Calculated properties

Crystal & Space group & System & Functional & Calculated band gap [eV] \\
\hline
Cs$_2$HgF$_4$ & I4/mmm & (001) surface plane, 7.1 Å thick film & N12-SX & 3.76 \\
CaLaAsSe & R3m & (11-20) surface, 12.8 Å film & HISS & 1.45 \\
wurtzite MgS & P6$_3$mc & (11$\bar{2}$0) surface plane, 10.1 Å thick film & HSE06 hybrid DFT & 4.51 \\
CdMgZnO$_3$ & Cmc2$_1$ & - & r2SCAN meta-GGA & 1.44 \\